We ran SG4 on neutral antisite zirconium on the magnesium sublattice in hexagonal Mg₂Pd₃Zr₃ in P6₃/mcm (32-site supercell) and found that its density of states within about 0.4 eV of the Fermi energy is 0.879 states/eV per atom. When an atomically thin sheet of trigonal BeCl₆SbTl in P3 (2-layer) is calculated with r²SCAN (remark: doubtful), the EA is 1.7 eV.